{"compound": "NaTl-type ZnLi(110) surface", "method": "r²SCAN", "surface energy [J/m²]": 0.9}
{"compound": "Y3U2Ru4", "space_group": "C2/m", "system": "(20-1) surface", "method": "RPBE", "ΔE_H (RPBE) [eV]": -0.81, "DFT-RPBE CO adsorption energy [eV]": -2.019, "ΔE(*H) − ΔE(*CO) (GGA-RPBE) [eV]": 1.21}